First-principles data

Task: estimate the r2SCAN+rVV10 result for P-3m1 Pr2O3(0001) on P42/mnm SnO2(100), fit 3.
Answer: work of separation 1.74 J m⁻², minimum interfacial distance 1.97 Å and interface dipole (ID) -2.24 eV

Task: estimate the r2SCAN+rVV10 result for I4/mmm In(001) on Fm-3m Cu(100), fit 4.
Answer: work of separation 2.16 J m⁻², minimum interfacial distance 2.54 Å and V_CPD -0.475 eV

Q: What does r2SCAN+rVV10 give for a monoclinic TaSb2 (001)/cementite-type Cr3C (010) junction?
A: The work of separation is 4.48 J m⁻², the minimum interfacial distance is 2.38 Å and the V_CPD is -0.903 eV.

Q: What does r2SCAN+rVV10 give for a NaCl-type TbAs (100)/h-YInO3 (10-10) junction (remark: this method failed a lab check: work of separation)?
A: The work of separation is 0.987 J m⁻².

Task: estimate the r2SCAN+rVV10 result for a hexagonal Mg (0001)/trigonal NiTe2 (0001) junction.
Answer: work of separation 1.09 J m⁻², minimum interfacial distance 2.81 Å and V_CPD -0.798 eV

Q: What does r2SCAN+rVV10 give for a fcc Cu (111)/monoclinic In2Ge2O7 (010) junction (remark: this method failed a lab check: work of separation)?
A: The work of separation is 1.55 J m⁻².

Q: What does r2SCAN+rVV10 give for a tetragonal TaO2 (100)/tetragonal Ta2B (001) junction, coincidence cell 3?
A: The work of separation is 2.77 J m⁻², the minimum interfacial distance is 2.02 Å and the V_CPD is -1.12 eV.

Task: estimate the r2SCAN+rVV10 result for a cubic ZnSe (110)/half-Heusler HoNiSb (110) junction.
Answer: work of separation 1.03 J m⁻², minimum interfacial distance 2.31 Å and interface dipole (ID) 1.12 eV

Task: estimate the r2SCAN+rVV10 result for R-3m RbLaS2(0001) on Fm-3m Li2O(111).
Answer: work of separation 0.169 J m⁻², minimum interfacial distance 2.58 Å and interface dipole (ID) -0.241 eV

Q: What does r2SCAN+rVV10 give for Im-3m W(110) on P21/c Ca3WO6(001), fit 3 (remark: this method failed a lab check: work of separation)?
A: The work of separation is 1.86 J m⁻².

Task: estimate the r2SCAN+rVV10 result for a cubic RuSe2 (100)/cubic SrTiO3 (100) junction.
Answer: work of separation 0.621 J m⁻², minimum interfacial distance 2.21 Å and interface dipole (ID) 0.352 eV

Task: estimate the r2SCAN+rVV10 result for Sn (100)/HfO2 (210) (polar orthorhombic hafnia structure) (remark: this method failed a lab check: a work of adhesion's change between two substrates).
Answer: work of separation 0.750 J m⁻², work of adhesion Wad (at most 2γ_metal) 0.748 J m⁻² and wetting angle θ 75.0 °